Relaxed structures from a DFT study of the step RuO4 → RuO3* + O* on bare Ir(111)

They can include metastable forms, forms that only their symmetry keeps from distorting, and reference structures, such as a clean host or a free molecule. Many lattices were held, and may come from another functional. Learned potentials proposed many of the starting structures, and made any amorphous part.

A slab (64 Ir, 4 O and 1 Ru atoms), relaxed in r2SCAN+rVV10 with the first 32 atoms held:
69
Lattice="10.8437 0 0 -5.4218 9.3909 0 0 0 20" pbc="T T F"
Ir 0 1.565 4.75
Ir 2.711 1.565 4.75
Ir 5.422 1.565 4.75
Ir 8.133 1.565 4.75
Ir -1.355 3.913 4.75
Ir 1.355 3.913 4.75
Ir 4.066 3.913 4.75
Ir 6.777 3.913 4.75
Ir -2.711 6.261 4.75
Ir 0 6.261 4.75
Ir 2.711 6.261 4.75
Ir 5.422 6.261 4.75
Ir -4.066 8.608 4.75
Ir -1.355 8.608 4.75
Ir 1.355 8.608 4.75
Ir 4.066 8.608 4.75
Ir 1.355 0.783 6.963
Ir 4.066 0.783 6.963
Ir 6.777 0.783 6.963
Ir 9.488 0.783 6.963
Ir 0 3.13 6.963
Ir 2.711 3.13 6.963
Ir 5.422 3.13 6.963
Ir 8.133 3.13 6.963
Ir -1.356 5.478 6.963
Ir 1.355 5.478 6.963
Ir 4.066 5.478 6.963
Ir 6.777 5.478 6.963
Ir -2.711 7.826 6.963
Ir 0 7.826 6.963
Ir 2.711 7.826 6.963
Ir 5.422 7.826 6.963
Ir 2.715 0.004 9.139
Ir -1.349 2.347 9.15
Ir -2.706 4.689 9.15
Ir 6.775 7.038 9.147
Ir -5.418 9.386 9.146
Ir 0.004 9.387 9.142
Ir 2.715 9.387 9.148
Ir 6.767 2.337 9.164
Ir 1.376 2.35 9.176
Ir 4.069 2.355 9.167
Ir 0.017 4.685 9.164
Ir 2.723 4.694 9.198
Ir 5.409 4.684 9.175
Ir 1.374 7.03 9.176
Ir 4.059 7.029 9.172
Ir -1.345 7.052 9.162
Ir 0 1.555 11.332
Ir 8.136 1.567 11.334
Ir -1.362 3.908 11.335
Ir 6.801 3.901 11.329
Ir -2.712 6.269 11.331
Ir -0.043 6.273 11.326
Ir 5.455 6.262 11.33
Ir -4.11 8.581 11.336
Ir 1.392 8.611 11.332
Ir 4.074 8.623 11.333
Ir 2.667 1.534 11.393
Ir 5.474 1.545 11.399
Ir 1.303 3.884 11.407
Ir 4.123 3.906 11.423
Ir 2.704 6.312 11.414
Ir -1.353 8.574 11.404
O 4.068 0.78 12.674
O 3.956 3.758 13.408
O 2.476 6.168 13.398
Ru 2.281 4.387 13.676
O 1.232 3.791 14.829

A slab (64 Ir, 4 O and 1 Ru atoms), relaxed in rev-vdW-DF2 with the first 32 atoms held:
69
Lattice="10.8437 0 0 -5.4218 9.3909 0 0 0 20" pbc="T T F"
Ir 0 1.565 4.75
Ir 2.711 1.565 4.75
Ir 5.422 1.565 4.75
Ir 8.133 1.565 4.75
Ir -1.355 3.913 4.75
Ir 1.355 3.913 4.75
Ir 4.066 3.913 4.75
Ir 6.777 3.913 4.75
Ir -2.711 6.261 4.75
Ir 0 6.261 4.75
Ir 2.711 6.261 4.75
Ir 5.422 6.261 4.75
Ir -4.066 8.608 4.75
Ir -1.355 8.608 4.75
Ir 1.355 8.608 4.75
Ir 4.066 8.608 4.75
Ir 1.355 0.783 6.963
Ir 4.066 0.783 6.963
Ir 6.777 0.783 6.963
Ir 9.488 0.783 6.963
Ir 0 3.13 6.963
Ir 2.711 3.13 6.963
Ir 5.422 3.13 6.963
Ir 8.133 3.13 6.963
Ir -1.356 5.478 6.963
Ir 1.355 5.478 6.963
Ir 4.066 5.478 6.963
Ir 6.777 5.478 6.963
Ir -2.711 7.826 6.963
Ir 0 7.826 6.963
Ir 2.711 7.826 6.963
Ir 5.422 7.826 6.963
Ir 2.715 0.003 9.156
Ir -1.35 2.346 9.165
Ir 6.767 2.338 9.181
Ir 1.376 2.351 9.194
Ir 4.069 2.356 9.183
Ir -2.707 4.69 9.164
Ir 0.017 4.686 9.179
Ir 2.721 4.695 9.215
Ir 5.409 4.685 9.191
Ir 1.373 7.032 9.19
Ir 4.058 7.03 9.188
Ir 6.775 7.038 9.162
Ir -1.346 7.053 9.178
Ir -5.419 9.387 9.162
Ir 0.003 9.388 9.159
Ir 2.715 9.388 9.163
Ir 2.674 1.535 11.415
Ir 5.468 1.545 11.421
Ir -0.002 1.556 11.361
Ir 8.137 1.567 11.363
Ir -1.363 3.909 11.363
Ir 1.303 3.887 11.438
Ir 6.801 3.904 11.358
Ir -2.712 6.267 11.359
Ir -0.041 6.272 11.355
Ir 2.705 6.311 11.442
Ir 5.452 6.264 11.36
Ir -4.107 8.584 11.364
Ir -1.355 8.578 11.427
Ir 1.389 8.613 11.359
Ir 4.074 8.623 11.362
Ir 4.122 3.907 11.453
O 4.069 0.779 12.727
O 3.978 3.759 13.449
O 2.474 6.177 13.438
Ru 2.289 4.385 13.718
O 1.241 3.785 14.889

A slab (64 Ir, 4 O and 1 Ru atoms), relaxed in PBEsol with the first 32 atoms held:
69
Lattice="10.8437 0 0 -5.4218 9.3909 0 0 0 20" pbc="T T F"
Ir 0 1.565 4.75
Ir 2.711 1.565 4.75
Ir 5.422 1.565 4.75
Ir 8.133 1.565 4.75
Ir -1.355 3.913 4.75
Ir 1.355 3.913 4.75
Ir 4.066 3.913 4.75
Ir 6.777 3.913 4.75
Ir -2.711 6.261 4.75
Ir 0 6.261 4.75
Ir 2.711 6.261 4.75
Ir 5.422 6.261 4.75
Ir -4.066 8.608 4.75
Ir -1.355 8.608 4.75
Ir 1.355 8.608 4.75
Ir 4.066 8.608 4.75
Ir 1.355 0.783 6.963
Ir 4.066 0.783 6.963
Ir 6.777 0.783 6.963
Ir 9.488 0.783 6.963
Ir 0 3.13 6.963
Ir 2.711 3.13 6.963
Ir 5.422 3.13 6.963
Ir 8.133 3.13 6.963
Ir -1.356 5.478 6.963
Ir 1.355 5.478 6.963
Ir 4.066 5.478 6.963
Ir 6.777 5.478 6.963
Ir -2.711 7.826 6.963
Ir 0 7.826 6.963
Ir 2.711 7.826 6.963
Ir 5.422 7.826 6.963
Ir 2.714 0.004 9.127
Ir -1.35 2.347 9.136
Ir -2.707 4.69 9.135
Ir 6.774 7.038 9.133
Ir -1.346 7.054 9.147
Ir -5.419 9.388 9.133
Ir 0.003 9.388 9.13
Ir 2.715 9.388 9.135
Ir 6.766 2.338 9.15
Ir 1.377 2.352 9.164
Ir 4.069 2.358 9.155
Ir 0.017 4.686 9.15
Ir 2.722 4.696 9.187
Ir 5.407 4.685 9.162
Ir 1.374 7.031 9.162
Ir 4.057 7.029 9.16
Ir -0.001 1.555 11.306
Ir 8.136 1.567 11.307
Ir -1.363 3.909 11.308
Ir 6.803 3.903 11.303
Ir -2.712 6.268 11.303
Ir -0.043 6.273 11.301
Ir 5.457 6.265 11.305
Ir -4.108 8.583 11.308
Ir 1.391 8.614 11.305
Ir 4.075 8.624 11.306
Ir 2.675 1.53 11.362
Ir 5.469 1.542 11.366
Ir 1.296 3.883 11.382
Ir 4.128 3.905 11.4
Ir 2.705 6.316 11.391
Ir -1.353 8.58 11.369
O 4.072 0.777 12.65
O 3.987 3.773 13.376
O 2.491 6.174 13.367
Ru 2.306 4.393 13.626
O 1.283 3.805 14.813
